Calculated properties

When the reaction acac* → CH₃C(O)CC(CH₃)O* + H* on Co/Si-terminated CoSi₂(110) (acac: acetylacetonate) is calculated with optB88-vdW//rev-vdW-DF2 (remark: the same calculation in rev-vdW-DF2 missed its lab check), the activation energy from the adsorbed reactant is 0.67 eV.
When an N atom (bonded to 5 Ti at 2.06 to 2.10 Å; 2.2 Å from the defect's centre; 4.3 Å into the electrode from the electrode's outer plane) at a Ti vacancy (4.3 Å into the electrode from the electrode's outer plane) in a stack of monoclinic ZrO2(010) between TiN(001) electrodes with 5.5 more O per nm² is calculated with PBEsol ΔSCF on r2SCAN geometries (remark: atoms' shifts narrowly missed their lab check; one small model of the interface), the N 1s BE shift vs. the same atom without the defect is -0.61 eV, the initial-state component of the N 1s CLS vs. the same atom in the defect-free cell is -0.56 eV and the N 1s chemical shift due to final-state effects, relative to the same atom in the defect-free system is -0.05 eV.
We ran optB88-vdW//rev-vdW-DF2 on the reaction Ru(C6H6)(chd)* + O* → Ru(chd)* + cyclo[CH(O)CHCHCHCHCH]* on Ru(0001) precovered with 5.0 O per nm² (1.59 nm² cell, chd: 1,3-cyclohexadiene) (remark: the same calculation in rev-vdW-DF2 missed its lab check on clean surfaces' barriers; the clean surface's value is doubtful; only an estimate, as no saddle converged; the clean surface's cell may differ in width) and found that its transition-state energy relative to that on the clean surface, both referenced to the gas phase is 0.56 eV.
When an O atom (bonded to 4 Zr at 2.13 to 2.27 Å; 2.3 Å from the defect's centre; 4.2 Å into the amorphous ZrO2 from the interface) at an O vacancy (charge 0; 5.5 Å into the amorphous ZrO2 from the interface) in a stack of amorphous ZrO₂ on an amorphous Al₂O₃ substrate is calculated with HSE06 hybrid DFT (remark: one small model of the interface), the oxygen partial atomic charge (IAO scheme, ground state) is -0.80 e.
We ran r2SCAN+rVV10//rev-vdW-DF2 on the reaction SiH2Br2* → SiH2Br* + Br* on Sc/Si-terminated ScSi(010) (axes c < a < b) (remark: the same calculation in rev-vdW-DF2 missed its lab check; it probably has a faster way to split; no saddle was found on the path) and found that its highest energy on the proposed pathway, relative to the vapor-phase reactant is -3.22 eV.
We ran RPBE ΔSCF on r2SCAN+rVV10 geometries on a surface Pt atom (bonded to 9 Pt, and to C of the adsorbate; 0.2 Å above the adsorbate-free surface's top heavy atom; one of 2 alike) beside intact adsorbed aniline on bare Pt(111) (coverage 0.94 per nm²) (remark: its lab check passed, but had no case like this) and found that its Pt 4f7/2 binding energy (referenced to the Fermi level, calibrated to one measured line) is 71.26 eV and its platinum 4f7/2 core-electron binding energy shift (ΔCEBE) from the same level in the substrate is 0.20 eV.
When Zn on Ge's site in rutile GeO2 (P42/mnm) (net spin 2 μB at charge 0 and 1 μB at charge -1, in a metastable form at charge 0) is calculated with HISS (remark: a lower electronic state was found; such values missed their lab check), the vertical optical emission energy, conduction band to defect, charge 0 before capture is 1.95 eV and the optical ionization energy (vertical) for hole detrapping from charge 0 is 3.09 eV.
When the etch step *AsH2 + *AsH → *As + AsH3(g) (AsH3 forming from AsH2 and a neighbouring AsH; once the site has reacted with 3 HBr) on pristine In₀.₅Ga₀.₅As(110) (in-plane cell area of 1.46 nm²) is calculated with transition-state theory on rev-vdW-DF2//r2SCAN+rVV10 (remark: not checked against measurements; a higher saddle may lie on the way; the alloy is an ordered stand-in; the initial surface may have a lower form), the log10 of the barrier-crossing rate constant in s⁻¹ at 25 °C is -12.4, the log10 of the barrier-crossing rate constant in s⁻¹ at 250 °C is -1.2 and the log10 of the barrier-crossing rate constant in s⁻¹ at 600 °C is 4.9.